DFT results

| Formula | Space group | Case | Theory | Remark | Electronic density of states near the Fermi level (within about 0.4 eV) [states/eV per atom] |
|---|---|---|---|---|---|
| InSb2Te4 | C2/m | - | r2SCAN+D3(BJ) | - | 0.363 |
| TiW2NbSe8 | P-6m2 | substitutional Sb on the W site (Sb_W), 1 in 8 | r2SCAN+rVV10 | doubtful: the cells may differ in a second way, such as a distortion that only some of them made, so their differences needn't come from the stated change | 0.395 |
| NbIrZn | P-62m | Li substituting for Zn, 1 in 9 | HSE12s | - | 0.485 |
| Sr2CaCu2 | P4/mbm | neutral Cu vacancy, 30-atom cell | hybrid DFT (HSE06) | - | 0.564 |
| tetragonal Mo5Si3 | I4/mcm | substitutional vanadium on the Mo site (6-fold site), 5% V | HSE12 | - | 0.406 |
| Au4Cu4Ge | I4/mmm | substitutional Ga on the Au site (Ga_Au), 1 in 12 | r2SCAN+rVV10+SOC | - | 0.308 |
| Sc4ZrAg3 | P4/mmm | - | HSEsol | - | 0.764 |
| MgPtAl | Pnma | neutral Pt monovacancy (V_Pt), 24-atom cell | DFT-PBEsol | - | 0.350 |
| Ca2RhIn8 | P4/mmm | - | N12 | - | 0.423 |
| HfTi5N4 | P-1 | - | TASK | - | 0.478 |
| Sc3ZrSn2 | P-4m2 | substitutional Hf on the Zr site (Hf_Zr), 1 in 4 | vdW-DF2 | - | 0.877 |
| Ba2YPd3Sb4 | C222 | substitutional Pt on the Pd site (Pt_Pd) (4-fold site), 1 in 9 | r2SCAN+SOC | - | 0.355 |